When one Ar atom in GeSe in non-crystalline form (at one cell's bottleneck, in a ring of 7 Ge and 6 Se atoms, centred 2.15 Å from the nearest atom of the undisturbed glass, closest contact Ar to Ge 2.80 Å, at the transition state) is calculated with r2SCAN+rVV10 (remark: a learned potential made the glass; bonds of the glass change), the net Bader charge of the argon atom is -0.08 e, the Δr_max of the host atoms is 1.15 angstrom and the strain energy of the glass network is 1.38 eV.

We ran r2SCAN meta-GGA on the complex formed by Si-site Al and Si-site Ti in β-Si3N4 (net charge -1 e) (remark: such values missed their lab check) and found that its Si 2p binding energy shift relative to defect-free bulk in the initial-state approximation (single atom 4.2 Å from the defect centre) is -0.41 eV and its N 1s binding energy shift relative to defect-free bulk in the initial-state approximation (single atom 4.4 Å from the defect centre) is -0.11 eV.

When the complex formed by Si-site Al and Si-site P in Si2N2O [Cmc2_1] (charge +1, spin 1/2, about C1 symmetry, nucleus: O with 2 Si at 1.61 to 1.64 Å, 2.65 Å from the atom with the most spin) is calculated with HSE06 hybrid DFT, the smallest-magnitude principal value of the ¹⁷O hyperfine tensor is -5.98 MHz, the ¹⁷O principal hyperfine coupling constant (middle by magnitude) is -6.02 MHz, the ¹⁷O principal hyperfine coupling constant (largest in magnitude) is -20.1 MHz and the A_iso^core(¹⁷O) is 3.56 MHz.

When W on In's site in InGaZnO4 [P2/m] (Ga and Zn ordered in rows, charge +1, spin 1, on the In site with 6 O at a mean 2.19 Å, about C2h symmetry, nucleus: Ga with 5 O at 1.86 to 2.16 Å, 3.61 Å from the atom with the most spin, mean of 2 alike) is calculated with r2SCAN on HSE06 geometries (remark: sensitive to the k-mesh; rough, as it's sensitive to the k-mesh; the isotropic part lacks core polarization; in a test radical the isotropic part was over 25% off the all-electron value), the isotropic hyperfine parameter a(⁶⁹Ga) is 15.2 MHz and the b(⁶⁹Ga) (axial hf term, A∥ = a + 2b) is 0.70 MHz.

When an O atom (bonded to 1 H at 0.98 Å and 2 Al at 1.85 to 1.89 Å; bonded to the added H; 5.1 Å into the amorphous Al2O3 from the interface at the N face (000-1) of GaN) at interstitial H (charge +1; 5.3 Å into the amorphous Al2O3 from the interface at the N face (000-1) of GaN) in a stack of Al2O3 layer on the (0001) surface of GaN is calculated with HSE06 hybrid DFT (remark: one small model of the interface; the glass has partly ordered; includes a wider rearrangement of the stack), the ground-state IAO charge of O is -0.77 e.

We ran r2SCAN meta-GGA on an In atom (bonded to 6 O at 2.01 to 2.52 Å) in amorphous In-Ga oxide (In:Ga = 1:5) (defect-free, quenched sample 3) (remark: such values missed their lab check, which had only other elements; a learned potential made the glass) and found that its ¹¹⁵In NQCC (C_Q) is -377 MHz and its η (EFG) is 0.42.

When the complex formed by Ga-site Zr and an interstitial H atom in β-Ga2O3 (charge 0, at a 6-fold site of Ga, Cs symmetry, local vibrational mode: the 2nd highest of 3) is calculated with r2SCAN meta-GGA, the kinetic energy distribution (KED) fraction for the H atom in the defect is 0.93 and the modal KE fraction (O neighbour, 2.25 Å from defect H) is 0.05.

We ran r2SCAN meta-GGA on an O atom (bonded to 1 In and 2 Ga at 1.79 to 2.09 Å) in amorphous In-Ga-O with In:Ga = 1:1 (defect-free, melt-quenched sample 7) (remark: such values missed their lab check; a learned potential made the glass) and found that its ¹⁷O quadrupolar coupling constant C_Q is 4.86 MHz and its η (EFG) is 0.21.